PBEsol predicts that Cl1 Mo1 O5 P1 Rb1 [P4/nmm] has a V/N of 17.4 A^3/atom. MACE-MPA-0 (machine-learned potential) predicts that the Cr_Co defect in Heusler MnCo2Ge (1 out of 16) has a ΔE_sub of 0.39 eV. PBEsol gives the Mo_Ta defect in Mg1 Pd9 Ta2 [P4/mmm] (1 out of 8) a DOS within ~0.4 eV of EF of 0.358 states/eV per atom, a spin polarization P close to the Fermi level of 18.07 % and a maximum site-projected spin moment of 1.149 μB. HSE06 predicts that the (11-20) surface of BaPdInGa [R3m] (6.7 Å film) (remark: doubtful) has a DOS within ~0.2 eV of EF of 0.498 states/eV per atom.